Compound  Case  Functional  Remark  Result
amorphous HfO2 with 6.7 OH per nm²  reaction Hf(NMe2)4 → HfC8H24N4(H)* (in which the surface's O-H bond parts, with what it took from the surface in brackets; Hf(NMe2)4 = tetrakis(dimethylamido)hafnium) at a full inhibitor layer of phenylphosphonic acid (bound by PhPO3H2 + OH* → PC6H5O3* + H* + H2O; 3.3 per nm²), less one molecule per cell,, 1.19 nm² cell, gas at 10 Pa  transition-state theory on HSE06-D3(BJ)//r²SCAN+rVV10  not checked against measurements; from a constrained structure, not a true saddle; one patch of a glass that a learned potential made; the top may be a constrained point on the way into the layer; with estimated vibrations  lg(k/s⁻¹) for the reaction starting from the adsorbed state, 250 °C 2.3
clean (0001) surface of ruthenium  reaction [C2H5O]* + Ru(EtCp)(dmpd) → dmpd* + [C2H5O]Ru(EtCp) (Ru(EtCp)(dmpd) = (2,4-dimethylpentadienyl)(ethylcyclopentadienyl)ruthenium) at a full inhibitor layer of ethanol (bound by EtOH → C2H5O* + ½ H2; 5.7 per nm²), less one molecule per cell,, supercell area 1.57 nm², p<sub>gas</sub> = 10 Pa  transition-state theory on rev-vdW-DF2//r²SCAN+rVV10  not checked against measurements; from a constrained structure, not a true saddle; with estimated vibrations  lg(k/s⁻¹) for the reaction starting from the adsorbed state, 250 °C -18.5
W(110) with a (2×1) array of threefold-coordinated O adatoms at a coverage of 0.5 ML  reaction MoO2Cl2 → MoO2Cl* + Cl* at a full inhibitor layer of aniline (bound by aniline → C6H6N* + ½ H2; 3.5 per nm²), supercell area 1.70 nm², p<sub>gas</sub> = 10 Pa  transition-state theory on optB88-vdW//r²SCAN+rVV10  not checked against measurements; from a constrained structure, not a true saddle; the top may be a constrained point on the way into the layer; with estimated vibrations  lg(k/s⁻¹) for the reaction starting from the adsorbed state, 400 °C 7.3
amorphous SiO2 with 4.1 OH per nm²  reaction Ru(tmm)(CO)3 → Ru(tmm)(CO)2* + CO (Ru(tmm)(CO)3 = tricarbonyl(trimethylenemethane)ruthenium) at a full inhibitor layer of (dimethylamino)dimethyl(3,3,3-trifluoropropyl)silane (bound by SiMe2(C2H4CF3)(NMe2) + H* → SiC5H10F3* + C2H7N; 2.1 per nm²), less one molecule per cell,, 1.45 nm² cell, gas at 10 Pa  transition-state theory on optB88-vdW//r²SCAN+rVV10  not checked against measurements; one patch of a glass that a learned potential made; the slab has a lower form; with estimated vibrations  lg(k/s⁻¹) for the reaction starting from the adsorbed state, 250 °C -4.7